First-principles data

Q: What does r2SCAN+rVV10 give for the reaction C-H* + ZnEt2 → C-ZnEt* + C2H6 (ligand exchange on a hydrogen-ended surface) on diamond(111) with one H per top-layer C atom (0.88 nm² cell)?
A: The interatomic distance of the newly created Zn-C bond in the reaction product is 1.97 Å.